Simulation summary

- InGaZnO4 (amorphous, low density, 5.53 g/cm³), O atom (bonded to 1 Ga and 2 Zn at 1.81 to 1.95 Å), no defects, quench #3: r²SCAN with semicore states (remark: such values missed their lab check; a learned potential made the glass) NQCC C_Q for ¹⁷O 5.06 MHz